With DFT (r2SCAN), we obtain for Ca$_{5}$O$_{6}$Zn in Amm2 a density of 3.236 g/cm³, a mean distance to the nearest neighbour of 2.203 Å, a lattice constant a of 4.726 Å, a lattice constant b of 3.868 Å, a lattice constant c of 20.31 Å and a mean distance from the Ca site to its 5 nearest neighbours of 2.310 Å.

With DFT (PBEsol), we obtain for AsTa in I4$_{1}$md an elastic constant C44 of 88.79 GPa.

With TPSS, we obtain for CN$_{2}$Zr$_{3}$ in C2/m (ordered, space group C2/m, 50% unlike pairs) (remark: doubtful: it includes the strain energy of another functional's geometry) a formation energy of -1.62 eV/atom.

With hybrid DFT (HSE06), we obtain for Na2O in Pn-3m a calculated smallest direct gap of 1.775 eV.

With MACE-MPA-0 (machine-learned potential), we obtain for Bi$_{2}$GaO$_{6}$Sc in R3 (-1.5% uniaxial deformation along [0001]) a volume of 13.3 Å³/atom.

With PW91, we obtain for ClInTe in P6$_{3}$mc a hole mass (harmonic mean over directions) of 0.370 m_e.

Calculations on Co$_{2}$Ni$_{4}$Pd in R$\bar{3}$m ((0001) biaxial strain, ε = -1.2%) with PET-OMat-S (machine-learned potential) yield an energy relative to the unstrained cell of 4.383 meV/atom and a mean in-plane stress, positive in tension of -5.184 GPa.

Calculations on CoTi in Pm$\bar{3}$m (pressure: 6 GPa) with revPBE (remark: doubtful) yield a mean Fermi velocity of 3.034 10⁵ m/s.